DFT results

* Li<sub>4</sub>Ba<sub>6</sub>Mg<sub>2</sub>NF<sub>17</sub> (Cmmm), carriers: holes: HSE06 with spin-orbit coupling where it matters, at 300 K HSE06 hole DOS mass 4.26 m0
* Mg<sub>2</sub>ZnP<sub>3</sub>H<sub>3</sub> (C2), carriers: holes: HSE06 with spin-orbit coupling where it matters, at 300 K HSE06 hole DOS mass 1.21 m0
* MgZnAl<sub>2</sub>GeTe<sub>3</sub> (Pmc2<sub>1</sub>): HSE06 with spin-orbit coupling where it matters, at 300 K HSE06 hole DOS mass 0.73 m0
* Mg2Be6Te3Se5 (P1): HSE06 with spin-orbit coupling where it matters, at 300 K HSE06 hole DOS mass 0.52 m0
* ordered Mg<sub>0.25</sub>Zn<sub>0.75</sub>Se (P-43m), carriers: holes: HSE06 with spin-orbit coupling where it matters, at 300 K HSE06 hole DOS mass 1.20 m0
* magnesium zinc beryllium telluride (Mg<sub>2</sub>ZnBeTe<sub>4</sub>) (I-4): HSE06 with spin-orbit coupling where it matters, at 300 K HSE06 hole DOS mass 0.91 m0
* AgMgBeAlTe<sub>4</sub> (I-4): HSE06 with spin-orbit coupling where it matters, at 300 K HSE06 hole DOS mass 0.54 m0
* indium selenide (InSe) (Pnnm), carriers: holes: HSE06 with spin-orbit coupling where it matters, at 300 K HSE06 hole DOS mass 0.99 m0